compound & symmetry & system & method & relative change in the (11-20) interplanar spacing [%] \\
\hline
hexagonal MgHCl & P6_3/mmc & biaxially strained by +0.75% in the (11-20) plane & DFT-r2SCAN & -0.833 \\
hexagonal CeZnIn & P6_3/mmc & biaxially strained by +0.75% in the (11-20) plane & DFT-PBEsol & -0.449 \\
rhombohedral Zr3O & R-3c & biaxially strained by +2% in the (11-20) plane & DFT-r2SCAN & -2.035 \\
Ti5Al2C3 & R-3m & +1% biaxial strain in the (11-20) plane & DFT-r2SCAN & -0.383 \\
hexagonal perovskite BaNiO3 & - & biaxially strained by -1% in the (11-20) plane & DFT-HSE06 & 0.614 \\
NiAs-type IrSn & - & biaxially strained by +1.5% in the (11-20) plane & DFT-r2SCAN & -1.831 \\
trigonal GaBP2 & P3m1 & biaxially strained by -1.6% in the (11-20) plane & DFT-r2SCAN & 0.709 \\
corundum-type Mg4Ta2O9 & P-3c1 & +2% biaxial strain in the (11-20) plane & DFT-PBEsol & -1.440 \\
delafossite AgInO2 & R-3m & biaxially strained by -2% in the (11-20) plane & DFT-HSE06 & 1.834 \\
MoWN4 & P-6m2 & +2% biaxial strain in the (11-20) plane & DFT-HSE06 & -1.189 \\
hexagonal Ru2B3 & P6_3/mmc & biaxially strained by -1% in the (11-20) plane & DFT-r2SCAN & 0.778 \\
87R-SiC & - & biaxially strained by -2.4% in the (11-20) plane & DFT-HSE06 & 0.949 \\
Ga2Al4AsBi5 & P3m1 & -1% biaxial strain in the (11-20) plane & DFT-PBEsol & 0.793 \\
B8 BaO & - & biaxially strained by -0.8% in the (11-20) plane & DFT-HSE06 & 0.701 \\
trigonal Sn6GeSi5 & P3m1 & biaxially strained by -1.5% in the (11-20) plane & DFT-r2SCAN & 0.994 \\
hexagonal Nb2AuC & P6_3/mmc & biaxially strained by +2% in the (11-20) plane & DFT-r2SCAN & -1.761 \\
hexagonal RuAl3 & P6_3/mmc & biaxially strained by +2% in the (11-20) plane & DFT-r2SCAN & -1.267 \\
Sn3Ge2Si7 & P3m1 & +2% biaxial strain in the (11-20) plane & DFT-r2SCAN & -0.870 \\
hexagonal Ti3Al & P6_3/mmc & biaxially strained by +1% in the (11-20) plane & DFT-r2SCAN & -0.758 \\
hexagonal Ba4Pt2AuZn & P-6m2 & biaxially strained by +2.4% in the (11-20) plane & DFT-r2SCAN & -1.916 \\
trigonal MoSiGe & P3_212 & biaxially strained by +1.5% in the (11-20) plane & DFT-r2SCAN & -0.758 \\
rhombohedral BiFeO3 & R3c & biaxially strained by +2% in the (11-20) plane & DFT-HSE06 & -1.134 \\
1T-TiTe2 & - & biaxially strained by -1% in the (11-20) plane & r2SCAN+D3(BJ) & 0.456 \\
hexagonal Hf4AlC3 & P6_3/mmc & biaxially strained by +0.5% in the (11-20) plane & DFT-r2SCAN & -0.216 \\